Co(20-21) slab [P63/mmc], unreconstructed, terrace ending in a close pair of planes, vicinal to (10-10), lowest-energy edge termination in PBEsol, whose least coordinated atom is Co with 8 neighbours by RPBE on rescaled PBEsol geometries (remark: not checked against measurements) => E_vac − EF 4.54 eV [experimental value: Co (hcp, P63/mmc): work function 5 eV]
TiN [Fm-3m], (7 11 9)-oriented surface, unreconstructed, vicinal to Ti-ended (111), lowest-energy edge termination in PBEsol at midway chemical potentials, whose least coordinated atom is Ti with 3 neighbours, with 1 more N atom per period than the crystal and its terraces would have by DFT-PBEsol (remark: not checked against measurements) => E_vac − EF 4.23 eV